Relaxed structures from a DFT study of SiMe3(NMe2) adsorbed on hydroxylated α-Al2O3(1-102), with 4.1 terminal OH and 4.1 bridging OH per nm²

They can include metastable forms and reference structures, such as a clean host or a free molecule. Learned potentials proposed many of the starting structures, and made any amorphous part.

A slab (Al60C5H35NO100Si), relaxed in r2SCAN+rVV10 with the first 65 atoms held:
202
Lattice="10.7983 0 0 0.6738 11.2722 0 0 0 34" pbc="T T F"
H 9.309 0.597 5
H 5.128 2.852 5.002
H 0.938 5.106 5
H 7.551 7.364 5.001
H 3.372 9.616 5.002
O 9.184 0.006 5.743
O 5 2.26 5.744
O 0.815 4.515 5.743
O 7.428 6.771 5.744
O 3.245 9.024 5.744
H 6.199 1.309 6.363
H 2.016 3.564 6.362
H 8.631 5.818 6.363
H 4.444 8.073 6.362
H 11.059 10.328 6.363
O 6.59 0.655 7.027
O 2.405 2.909 7.026
O 9.019 5.164 7.027
O 4.834 7.418 7.027
O 0.65 9.673 7.026
O 1.938 0.255 7.116
O 8.552 2.51 7.116
O 4.368 4.764 7.116
O 10.981 7.018 7.116
O 6.796 9.273 7.116
Al 8.48 0.653 7.254
Al 4.296 2.907 7.255
Al 10.91 5.162 7.255
Al 6.725 7.416 7.255
Al 2.541 9.671 7.255
Al 1.013 1.689 7.575
Al 7.627 3.944 7.575
Al 3.443 6.198 7.575
Al 10.056 8.452 7.575
Al 5.872 10.707 7.576
O 10.252 0.896 8.113
O 4.387 1.123 8.067
O 6.068 3.151 8.114
O 0.202 3.378 8.067
O 1.883 5.405 8.114
O 6.816 5.633 8.067
O 8.497 7.659 8.114
O 2.631 7.887 8.067
O 4.312 9.914 8.114
O 9.245 10.141 8.067
Al 2.867 0.288 8.807
Al 9.481 2.543 8.807
Al 5.297 4.797 8.807
Al 1.112 7.052 8.807
Al 7.726 9.306 8.807
Al 6.195 1.466 8.877
Al 2.01 3.721 8.877
Al 8.624 5.976 8.878
Al 4.439 8.23 8.877
Al 11.053 10.484 8.877
O 7.992 1.322 9.22
O 1.819 1.793 9.235
O 3.807 3.576 9.22
O 8.433 4.047 9.235
O 10.421 5.831 9.22
O 4.249 6.301 9.235
O 6.236 8.085 9.22
O 10.862 8.556 9.235
O 2.051 10.34 9.22
O 6.678 10.811 9.236
O 10.095 2.154 10.538
O 5.912 4.408 10.538
O 1.727 6.663 10.536
O 8.34 8.917 10.537
O 4.155 11.172 10.538
O 5.493 1.722 10.558
O 1.308 3.976 10.557
O 7.921 6.23 10.558
O 3.738 8.486 10.557
O 10.35 10.74 10.558
Al 8.588 0.925 10.901
Al 1.105 2.06 10.93
Al 4.403 3.179 10.901
Al 7.72 4.314 10.931
Al 11.016 5.433 10.901
Al 3.536 6.569 10.93
Al 6.832 7.688 10.901
Al 10.148 8.823 10.93
Al 2.648 9.943 10.901
Al 5.964 11.078 10.931
O 7.097 0.094 11.632
O 1.232 0.348 11.612
O 2.912 2.348 11.629
O 7.846 2.602 11.613
O 9.526 4.602 11.631
O 3.661 4.857 11.611
O 5.343 6.857 11.63
O 10.274 7.111 11.609
O 1.157 9.113 11.63
O 6.09 9.366 11.611
Al 3.038 0.637 12.311
Al 6.355 1.772 12.342
Al 9.652 2.891 12.313
Al 2.17 4.027 12.341
Al 5.469 5.145 12.311
Al 8.785 6.28 12.342
Al 1.285 7.399 12.308
Al 4.6 8.535 12.341
Al 7.896 9.654 12.311
Al 11.213 10.79 12.341
O 4.847 0.543 12.706
O 9.451 0.975 12.686
O 0.662 2.796 12.705
O 5.266 3.229 12.685
O 7.277 5.05 12.707
O 1.079 5.483 12.681
O 3.094 7.308 12.701
O 7.695 7.737 12.685
O 9.705 9.56 12.704
O 3.511 9.993 12.685
O 2.324 0.905 14.007
O 6.95 1.377 14.025
O 8.938 3.155 14.011
O 2.767 3.628 14.02
O 4.756 5.412 14.005
O 9.38 5.884 14.022
O 0.57 7.671 13.996
O 5.197 8.139 14.023
O 7.182 9.921 14.005
O 1.012 10.398 14.024
Al 5.461 0.152 14.436
Al 8.746 1.231 14.364
Al 1.277 2.412 14.436
Al 4.56 3.486 14.364
Al 7.891 4.663 14.44
Al 0.38 5.741 14.364
Al 3.706 6.916 14.432
Al 6.994 7.989 14.366
Al 10.318 9.165 14.432
Al 2.809 10.247 14.365
O 4.69 1.802 15.131
O 0.505 4.052 15.124
O 7.121 6.308 15.134
O 2.935 8.564 15.13
O 9.547 10.818 15.123
O 10.557 1.573 15.19
O 6.37 3.827 15.182
O 2.192 6.082 15.152
O 8.8 8.336 15.177
O 4.616 10.592 15.178
Al 3.131 1.008 15.664
Al 9.748 3.262 15.672
Al 5.56 5.517 15.666
Al 1.373 7.764 15.66
Al 7.989 10.024 15.662
Al 6.457 2.044 15.989
Al 2.27 4.311 15.997
Al 8.91 6.551 15.991
Al 4.705 8.806 15.988
Al 11.32 11.053 15.974
O 6.391 0.186 16.127
O 2.207 2.446 16.128
O 8.818 4.694 16.127
O 4.635 6.95 16.126
O 11.248 9.2 16.119
O 8.35 2.041 16.223
O 4.163 4.3 16.22
O 10.794 6.543 16.202
O 6.598 8.805 16.217
O 2.412 11.062 16.215
H 8.724 1.375 16.877
H 4.553 3.641 16.878
H 0.454 5.877 16.865
H 6.987 8.15 16.878
H 2.8 10.412 16.883
O 9.934 0.373 17.507
O 5.755 2.686 17.506
O 1.549 5.013 17.462
O 8.206 7.193 17.507
O 4.008 9.453 17.503
H 5.599 2.082 18.233
H 8.051 6.58 18.227
H 3.866 8.851 18.234
H 10.427 10.979 18.172
H 2.052 1.608 18.332
H 1.331 4.506 18.276
H 9.73 3.899 18.566
H 10.49 2.294 18.693
C 10.238 3.2 19.246
H 3.692 4.179 19.319
C 2.075 1.324 19.388
H 1.26 0.615 19.55
H 3.014 0.799 19.588
N 0.635 3.828 19.793
H 10.652 5.779 19.762
H 9.506 2.929 20.023
C 3.502 3.855 20.345
Si 1.932 2.845 20.45
C 0.317 5.079 20.468
H 4.357 3.257 20.672
H 1.223 5.549 20.851
H 3.474 4.746 20.976
H 10.418 4.936 21.306
C 1.6 2.389 22.236
H 0.674 1.818 22.334
H 2.409 1.777 22.643
H 1.512 3.277 22.868
